First-principles data

Crystal  Case  Functional  Remark  Calculated mean energy of the lowest minority-spin In p level in the gap (above the valence band edge) [eV]  Calculated bottom of the lowest minority-spin In p level in the gap (above the valence band edge) [eV]  Calculated top of the lowest minority-spin In p level in the gap (above the valence band edge) [eV]  Filling of the lowest minority-spin In p level in the gap [%]  Share on In of the lowest minority-spin In p level in the gap [%]
In-doped 4H-SiC (P6₃mc, 1.0×10²¹ cm⁻³, 2.08% of C sites substituted)  neutral dopant in a periodic supercell, hexagonal site with 4 Si neighbors, undoped r2SCAN lattice parameters, 3m site symmetry, without SOC  HSE06 on r2SCAN geometries  not checked against measurements; another form is close in energy, and other methods may prefer it  1.40  1.36  1.41  100  31